DFT results

According to r2SCAN+SOC, the neutral Sb vacancy (site 2 of 5) in monoclinic In2Ga4AsSb5 in Pm (24-atom cell, from the pure elements) (remark: doubtful: it includes the strain energy of another functional's geometry) has an E_f of 2.97 eV.
At the r2SCAN+D3(BJ) level, the neutral W vacancy in hexagonal TaWS4 in P-6m2 (24-atom cell, from the pure elements) shows an E_f of 6.43 eV.
At the MACE-MPA-0+D3(BJ) (machine-learned potential) level, the neutral Mg vacancy in antifluorite magnesium germanide (24-atom cell, Mg-rich) shows an E_f of 1.60 eV.
At the PET-OMAD-S (machine-learned potential) level, neutral antisite In on the Ga sublattice in orthorhombic ordered In0.75Ga0.25P0.25Sb0.75 in Amm2 (32-atom cell, from the pure elements) shows an E_f of 0.21 eV.
At the DFT (r2SCAN) level, the neutral Se vacancy in rhombohedral ordered ZnS0.5Se0.5 in R3m (28-atom cell, from the pure elements) shows an E_f of 3.54 eV.
According to r2SCAN+D3(BJ), the neutral P vacancy (site 2 of 5) in monoclinic ordered Ga0.2Al0.8P in Cm (30-atom cell, from the pure elements) (remark: doubtful: it includes the strain energy of another functional's geometry) has an E_f of 4.32 eV.
At the MACE-MPA-0 (machine-learned potential) level, the neutral O vacancy (site 4 of 8) in triclinic silica in P1 (24-atom cell, O-rich) shows an E_f of 6.14 eV.
At the DFT-PBE level, the neutral O vacancy (site 1 of 2) in orthorhombic ordered Ge0.5Si0.5O2 in C222_1 (24-atom cell, from the pure elements) shows an E_f of 3.70 eV.